DFT results

## Ca3 Pd2 Rh1 Sr3 (space group P-62m), H_i center
BEEF-vdW results
binding energy of one added H atom: 0.52 eV
volume that one added H atom takes up: 2.1 Å³
change of the cell's net moment with one H atom added: 0.00 μB